First-principles data

compound & symmetry & system & theory & remark & surface energy γ [J/m^2] \\
\hline
Cs4Cl3Br & I4/mmm & (100) surface, 10.5 Å film & r2SCAN & - & 0.10 \\
Cs2TeCl4Br2 (100) surface & No. 139 & 11.3 Å film & rSCAN & doubtful: it includes the strain energy of another functional's geometry & 0.09 \\
In2Ga2STe3 & R3m & (11-20) surface, 4.1 Å film & AM05 & doubtful: it includes the strain energy of another functional's geometry & 0.11 \\
Ir4Co (110) surface & No. 87 & 12.6 Å film & SCAN+rVV10 & doubtful: it includes the strain energy of another functional's geometry & 3.88 \\